First-principles data

LiMnN (space group Pmn21) / r2SCAN meta-GGA / density of states within about 0.2 eV of the Fermi level: 0.314 states/eV per atom / spin polarisation near the Fermi level: 21.00 % / largest spin moment on one atom: 1.166 μB
PtF4 (space group I41md), +1.5% uniaxial strain along [110], other dimensions held / DFT (PBEsol) (remark: doubtful: the cell may not be fully relaxed) / shortest distance from F to its first shell of neighbours: 1.867 Å / longest distance from F to its first shell of neighbours: 2.047 Å
PbNi4Ca4 (space group C2/m) / WC / density of states within about 0.2 eV of the Fermi level: 0.651 states/eV per atom
TiW3Se8 (space group P-6m2) / rev-vdW-DF2 / density of states within about 0.4 eV of the Fermi level: 0.193 states/eV per atom
Ga3N2As (space group R3), at 1.5 GPa / r2SCAN meta-GGA / lattice constant a: 5.976 Å / lattice constant c: 16.96 Å / density: 5.926 g/cm³ / mean distance to the nearest neighbour: 2.042 Å / shortest distance from Ga to its first shell of neighbours: 1.932 Å / longest distance from Ga to its first shell of neighbours: 2.355 Å
Ir6UGe6 (space group P6/mmm) / rVV10 (remark: not the ground state) / volume: 17.0 Å³/atom
NiCoGe2Si2 (space group R3m), +3% biaxial strain in the (0001) plane / r2SCAN meta-GGA / calculated band gap: 0.00 eV
V2Nb2Ti3N7 (space group R3m), +2.25% biaxial strain in the (0001) plane / r2SCAN meta-GGA / strain normal to the (0001) plane: -2.105 %
TiReSTe3 (space group P3m1) / HSE06 hybrid DFT (remark: doubtful: it includes the strain energy of another functional's geometry) / formation energy: -0.33 eV/atom
Ga2Hf3 (space group P4/mbm), on the lattice of Hf3Si2 / r2SCAN meta-GGA / mean distance to the nearest neighbour: 2.614 Å / mean distance from the Ga site to its 9 nearest neighbours: 2.736 Å
Ba3Al2GeSi (space group C2/c) / r2SCAN meta-GGA / volume: 31.8 Å³/atom
C12H4F4Br2O2 (space group P-1) / rVV10 / volume: 12.7 Å³/atom